Simulation summary

crystal & space group & system & functional & result & lab value \\
\hline
Fe3Ga2 & R-3m, #166 & - & DFT-r2SCAN & mass per unit volume 7.44 g/cm^3; energy above the lowest-energy combination of other phases 64 meV atom⁻¹; cohesive energy per atom 3.99 eV/atom; DOS at the Fermi level 0.48 per eV per atom & - \\
La3AsO & Pm-3m, #221 & - & r²SCAN+rVV10 & mass per unit volume 7.11 g/cm^3; energy above the lowest-energy combination of other phases 251 meV atom⁻¹; cohesive energy per atom 5.45 eV/atom; DOS at the Fermi level 0.95 per eV per atom & - \\
ordered Ba0.2Sr0.8O & R-3m, #166 & - & r²SCAN+rVV10 & mass per unit volume 5.32 g/cm^3; energy above the lowest-energy combination of other phases 14 meV atom⁻¹; cohesive energy per atom 5.41 eV/atom & - \\
Ag2InGaSe4 & I-4 & - & r²SCAN+rVV10 & mass per unit volume 5.71 g/cm^3; energy above the lowest-energy combination of other phases 1 meV atom⁻¹; cohesive energy per atom 3.36 eV/atom & - \\
2H delafossite YCuO2 & - & - & DFT-r2SCAN & mass per unit volume 5.00 g/cm^3; energy above the lowest-energy combination of other phases 20 meV atom⁻¹; cohesive energy per atom 6.02 eV/atom & - \\
Lu24Cu7WO48 & P1, #1 & - & r²SCAN+U & mass per unit volume 9.44 g/cm^3; energy above the lowest-energy combination of other phases 100 meV atom⁻¹ & - \\
NiAu3 & P4/mmm, #123 & - & DFT-r2SCAN & mass per unit volume 17.08 g/cm^3; energy above the lowest-energy combination of other phases 59 meV atom⁻¹; cohesive energy per atom 3.64 eV/atom; DOS at the Fermi level 0.20 per eV per atom & - \\
BaCu & R-3m & - & r²SCAN+rVV10 & mass per unit volume 4.79 g/cm^3; energy above the lowest-energy combination of other phases -14 meV atom⁻¹; cohesive energy per atom 3.20 eV/atom; DOS at the Fermi level 0.52 per eV per atom & - \\
Ni2AuAl & P4/mmm, #123 & - & DFT-r2SCAN & mass per unit volume 11.13 g/cm^3; energy above the lowest-energy combination of other phases 30 meV atom⁻¹; cohesive energy per atom 4.44 eV/atom; DOS at the Fermi level 0.27 per eV per atom & - \\
Bi2TeS2 & R3m, #160 & - & DFT-r2SCAN & mass per unit volume 6.76 g/cm^3; energy above the lowest-energy combination of other phases 19 meV atom⁻¹; cohesive energy per atom 2.91 eV/atom & - \\
TlAsS2 & P21/c & - & r²SCAN+rVV10 & mass per unit volume 5.54 g/cm^3; energy above the lowest-energy combination of other phases -23 meV atom⁻¹; cohesive energy per atom 3.22 eV/atom & density = 5.53 g/cm³ (lorandite) \\
Gd3Pd4Si4 & Immm, #71 & - & r²SCAN+rVV10 & mass per unit volume 8.17 g/cm^3; energy above the lowest-energy combination of other phases 17 meV atom⁻¹; cohesive energy per atom 5.51 eV/atom; DOS at the Fermi level 0.53 per eV per atom & - \\
Ti8W2Os & C2/m, #12 & - & DFT-r2SCAN & mass per unit volume 8.76 g/cm^3; energy above the lowest-energy combination of other phases 38 meV atom⁻¹; cohesive energy per atom 5.74 eV/atom; DOS at the Fermi level 1.04 per eV per atom & - \\
Sr2Ga3 & Cmcm, #63 & - & DFT-r2SCAN & mass per unit volume 4.58 g/cm^3; energy above the lowest-energy combination of other phases 9 meV atom⁻¹; cohesive energy per atom 2.97 eV/atom; DOS at the Fermi level 0.51 per eV per atom & - \\
alpha-PbO2 & Pbcn, #60 & - & DFT-r2SCAN & mass per unit volume 9.66 g/cm^3; energy above the lowest-energy combination of other phases -44 meV atom⁻¹; cohesive energy per atom 3.80 eV/atom & density = 9.8 g/cm³ (α (columbite), X-ray); PbO2 (tetragonal, P42/mnm): cohesive energy = 3.3235 eV per atom (0 K) \\
Y3AsN2 & P6_3/mmc, #194 & NM calculation & DFT-r2SCAN & mass per unit volume 5.83 g/cm^3; cohesive energy per atom 5.84 eV/atom; DOS at the Fermi level 0.26 per eV per atom & - \\
Rb2CuTaS4 & Fddd & - & DFT-r2SCAN & mass per unit volume 3.95 g/cm^3; energy above the lowest-energy combination of other phases -13 meV atom⁻¹; cohesive energy per atom 4.41 eV/atom & - \\
natrotantite (Na2Ta4O11) & - & - & DFT-r2SCAN & mass per unit volume 7.69 g/cm^3; energy above the lowest-energy combination of other phases -7 meV atom⁻¹; cohesive energy per atom 6.83 eV/atom & density = 7.706 g/cm³ (natrotantite, calculated from X-ray cell) \\
Ti16Ga8Ge16Si8B & Pmm2, #25 & NM calculation & DFT-r2SCAN & mass per unit volume 6.00 g/cm^3; cohesive energy per atom 4.57 eV/atom; DOS at the Fermi level 0.281 per eV per atom & - \\
V2Cu & Immm & no spin & DFT-r2SCAN & mass per unit volume 7.11 g/cm^3; cohesive energy per atom 4.26 eV/atom; DOS at the Fermi level 0.824 per eV per atom & - \\
Nb3Se2 & I4/mmm, #139 & - & optB86b-vdW & mass per unit volume 7.45 g/cm^3; energy above the lowest-energy combination of other phases 24 meV atom⁻¹; DOS at the Fermi level 0.40 per eV per atom & - \\
Cu2ZnSiTe2Se2 & C2, #5 & - & r²SCAN+rVV10 & mass per unit volume 5.62 g/cm^3; energy above the lowest-energy combination of other phases 35 meV atom⁻¹; cohesive energy per atom 3.47 eV/atom & - \\
Sm4NiZn & F-43m, #216 & - & DFT-r2SCAN & mass per unit volume 7.83 g/cm^3; DOS at the Fermi level 0.76 per eV per atom & - \\
Rh4Cu & R-3m & - & DFT-r2SCAN & mass per unit volume 11.80 g/cm^3; energy above the lowest-energy combination of other phases 26 meV atom⁻¹; cohesive energy per atom 5.11 eV/atom; DOS at the Fermi level 1.04 per eV per atom & - \\